Simulation summary

An O atom (bonded to 3 Ga at 1.82 to 2.10 Å) in a-InGaZnO<sub>4</sub> at a low density of 5.53 g/cm³ (defect-free, quenched sample 1) was studied in r2SCAN with semicore states (remark: such values missed their lab check; a learned potential made the glass), where its electric quadrupole coupling constant C_Q of the O-17 nucleus equals 5.26 MHz.